DFT results

At the r2SCAN meta-GGA level, CdZnMg₄O₆ in No. 6 (ε_biax = -1% in the (001) plane) shows a CBM effective mass of 0.32 m_0.
At the rev-vdW-DF2 level, Hf₂W₂SeTe₇ in No. 156 shows a volume per atom of 26.8 Å^3/atom.
According to DFT (PBEsol), GaInSc₂O₆ in No. 164 (uniaxial strain ε = +3% along [112̄0]) has a direction-averaged hole mass mh (harmonic mean) of 0.662 m_0.
According to DFT (PBE), Ga₂InN₃ in No. 156 has a computed energy gap of 0.63 eV.
According to DFT (PBEsol), Ni₃Fe in No. 123 has a ρ of 9.114 g/cc, an average nearest-neighbour interatomic distance of 2.456 Å, a lattice constant a of 2.456 Å, a unit-cell edge length c of 7.005 Å and a mean Ni-site bond distance (CN = 12) of 2.462 Å.
According to SevenNet-l3i5 (machine-learned potential), NaCuO2 in P4/mmm has a total energy with respect to the Cmcm structure of 230.5 meV per atom.
According to r2SCAN+D4, A-lanthanum oxide (ε_biax = -0.75% in the (101̄0) plane) (remark: doubtful) has a direction-averaged hole mass mh (harmonic mean) of 1.540 m_0.
According to PET-OMat-S (machine-learned potential), Al₈EuSr in No. 65 (remark: without LO-TO splitting) has a highest-frequency Γ mode without LO–TO splitting of 376 cm-1.
According to DFT (PBEsol), SnMg₄SiO₈ in No. 216 has a K0 of 160 GPa.
At the DFT-LDA level, Al₂B₂N₃P in No. 25 (at p = 1 GPa) shows a computed energy gap of 1.42 eV.
At the PET-OMat-S (machine-learned potential) level, VTi₃O₈ in No. 21 (under uniaxial strain of -3% in the [100] direction, other dimensions fixed) shows a strain-induced change in total energy of 9.575 meV per atom and a uniaxial stress σ (positive in tension) of -8.955 GPa.
At the SevenNet-l3i5 (machine-learned potential) level, NiAgCu2 in R3m shows a K0 of 138 GPa.
At the revPBE+D3(BJ) level, GaInSTe in No. 31 shows a direction-averaged hole mass mh (harmonic mean) of 0.369 m_0.
According to HSE06@PBE, ZnBeSTe in No. 8 (ε_biax = +1.6% in the (001) plane) has a computed minimum direct band gap of 2.692 eV.
At the DFT (PBE) level, Fe₄ErSb₁₂ in No. 204 shows a volume per atom of 22.6 Å^3/atom.
At the r2SCAN meta-GGA level, NiRu in No. 123 ([001]–[100] shear strain: +4.5%) shows a min. optical phonon freq. at Γ (imag. as negative) of 164.9 cm-1.